compound & system & functional & remark & equivalent sphere diameter below which it is more stable than the monoclinic (P21/c) phase (at that phase's density) [nm] \\
\hline
Wulff-shaped particle of non-polar orthorhombic (Pbcn) Hf0.5Zr0.5O2 & water chemical potential of -1.0 eV referenced to the isolated H2O molecule at 0 K, from bulk and surface energies alone & one-shot HSE06 on r²SCAN+rVV10 orbitals and geometries & the same calculation in r2SCAN+rVV10 missed its lab check; rough under about 2 nm & 0.70 \\